| Formula | Case | Functional | Remark | Thermochemical threshold E_th(0 K) [eV] |
|---|---|---|---|---|
| gas-phase dissociative ionization e⁻ + Hf(OMe)4(CO) → Hf(OMe)3(CO) + OCH3⁺ (rearranged) + 2 e⁻ | - | ωB97M-V//ωB97X-D3(BJ) | not checked against measurements | 11.69 |
| gas-phase DI channel e⁻ + SO(OH)2 → 2e⁻ + S(OH)2⁺ + O | parent molecule: sulfurous acid | PBE0-D3(BJ)//ωB97X-D3(BJ) | not checked against measurements | 13.61 |
| gas-phase dissociative ionization e⁻ + Hf(EtCp)(NMe2) → Hf(NMe2)⁺ + EtCp + 2 e⁻ | - | r²SCAN-D4//ωB97X-D3(BJ) | not checked against measurements | 9.98 |
| formation of the P(NH2)⁺/NH2⁻ ion pair in electron collisions with free P(NH2)2 molecules | - | ωB97M-V//ωB97X-D3(BJ) | not checked against measurements | 10.08 |
| the gas-phase ion-pair formation e⁻ + SeBr2 → SeBr⁺ + Br⁻ + e⁻ | - | PBE0-D3(BJ)//ωB97X-D3(BJ) | not checked against measurements | 7.84 |
| the gas-phase ion-pair formation e⁻ + BF(OH) → B(OH)⁺ + F⁻ + e⁻ | - | CCSD(T)//ωB97X-D3(BJ) | not checked against measurements | 11.39 |
| gas-phase ion-pair formation e⁻ + ZnEt(NHtBu) → ZnEt⁻ + NHtBu⁺ (rearranged) + e⁻ | - | ωB97M-V//ωB97X-D3(BJ) | not checked against measurements | 7.46 |
| the gas-phase dissociative electron attachment e⁻ + VO(OiPr)2 → V(OiPr)2⁻ + O | - | r²SCAN-D4//ωB97X-D3(BJ) | not checked against measurements | 6.32 |
| e + C2F3Cl → CF2 + CFCl+ + 2e (dissociative ionization, gas phase) | parent molecule: chlorotrifluoroethylene | r²SCAN-D4//ωB97X-D3(BJ) | - | 13.56 |
| gas-phase ion-pair formation e⁻ + ZrCpBr2 → ZrBr2⁺ + Cp⁻ + e⁻ | - | r²SCAN-D4//ωB97X-D3(BJ) | not checked against measurements | 10.00 |
| gas-phase electron-impact dissociative ionization RhF2(OH) + e⁻ → F⁺ + RhF(OH) + 2e⁻ | - | CCSD(T)//ωB97X-D3(BJ) | not checked against measurements | 20.35 |
| gas-phase dissociative ionization e⁻ + TeH(vinyl) → TeH + C2H3⁺ + 2 e⁻ | - | r²SCAN-D4//ωB97X-D3(BJ) | not checked against measurements | 11.17 |
| the gas-phase dissociative electron attachment e⁻ + SnH(OMe)3 → SnH(OMe)2 + OCH3⁻ | - | PBE0-D3(BJ)//ωB97X-D3(BJ) | not checked against measurements | 1.65 |
| gas-phase DI channel e⁻ + MoI5 → 2e⁻ + MoI4⁺ + I | - | ωB97M-V//ωB97X-D3(BJ) | not checked against measurements | 8.58 |
| gas-phase dissociative ionization e⁻ + GaMe2(OEt) → GaMe2 + OEt⁺ (rearranged) + 2 e⁻ | - | ωB97M-V//ωB97X-D3(BJ) | not checked against measurements | 10.28 |
| gas-phase electron-impact dissociative ionization BClBr + e⁻ → Br⁺ + BCl + 2e⁻ | - | CCSD(T)//ωB97X-D3(BJ) | not checked against measurements | 14.19 |
| gas-phase DI channel e⁻ + MoOBr3 → 2e⁻ + MoBr3⁺ + O | - | r²SCAN-D4//ωB97X-D3(BJ) | not checked against measurements | 14.78 |
| the gas-phase dissociative electron attachment e⁻ + NbH3 → NbH2 + H⁻ | - | CCSD(T)//ωB97X-D3(BJ) | not checked against measurements; a structure keeps a stray imaginary mode | 2.01 |
| the gas-phase dissociative ionization e⁻ + (CF3)2CHOH → CF3CHOH + CF3⁺ + 2 e⁻ | parent molecule: hexafluoroisopropanol | r²SCAN-D4//ωB97X-D3(BJ) | - | 12.56 |
| gas-phase dissociative electron attachment e⁻ + TaF4(NHMe) → TaF3(NHMe)⁻ + F | - | B2GP-PLYP-D3(BJ)//ωB97X-D3(BJ) | not checked against measurements | 4.87 |
| gas-phase dissociative ionization e⁻ + WO(NMe2) → WO⁺ + NMe2 + 2 e⁻ | - | ωB97M-V//ωB97X-D3(BJ) | not checked against measurements | 11.49 |
| P(CF3)⁻ + CF3 channel of dissociative attachment to P(CF3)2 in the gas phase | - | PBE0-D3(BJ)//ωB97X-D3(BJ) | not checked against measurements | 0.90 |
| polar dissociation of an isolated InHF2 molecule to InF2⁺ and H⁻ by electron impact | - | PBE0-D3(BJ)//ωB97X-D3(BJ) | not checked against measurements | 11.23 |
| the gas-phase dissociative ionization e⁻ + Ir(hfac)(cod) → Ir(hfac)⁺ + cod + 2 e⁻ | cod: 1,5-cyclooctadiene, hfac: hexafluoroacetylacetonato | r²SCAN-D4//ωB97X-D3(BJ) | not checked against measurements | 13.25 |
| gas-phase electron-impact dissociative ionization RhCl2(NH2) + e⁻ → Cl⁺ + RhCl(NH2) + 2e⁻ | - | r²SCAN-D4//ωB97X-D3(BJ) | not checked against measurements; a ground state's spin is unsure | 16.22 |
| the gas-phase dissociative electron attachment e⁻ + W(SiMe3)F5 → WF5 + SiMe3⁻ | - | ωB97M-V//ωB97X-D3(BJ) | not checked against measurements | 1.04 |
| reaction HfF(OH)3(g) + e⁻ → Hf(OH)3(g) + F⁻(g) | - | PBE0-D3(BJ)//ωB97X-D3(BJ) | not checked against measurements | 3.54 |
| gas-phase dissociative electron attachment e⁻ + LaH(NHMe)2 → La(NHMe)2⁻ + H | - | PBE0-D3(BJ)//ωB97X-D3(BJ) | not checked against measurements | 2.20 |
| the gas-phase dissociative ionization e⁻ + BH → B + H⁺ + 2 e⁻ | - | CCSD(T)//ωB97X-D3(BJ) | not checked against measurements | 17.10 |
| gas-phase electron-impact dissociative ionization SeOF2 + e⁻ → F⁺ + SeOF + 2e⁻ | - | PBE0-D3(BJ)//ωB97X-D3(BJ) | not checked against measurements | 21.02 |
| the gas-phase dissociative ionization e⁻ + As(CF3) → As⁺ + CF3 + 2 e⁻ | - | PBE0-D3(BJ)//ωB97X-D3(BJ) | not checked against measurements; an atom's spin-orbit lowering may be too small | 12.12 |
| dissociative electron attachment to gas-phase SnH2Br2 yielding SnH2Br⁻ + Br | - | ωB97M-V//ωB97X-D3(BJ) | not checked against measurements | 0.64 |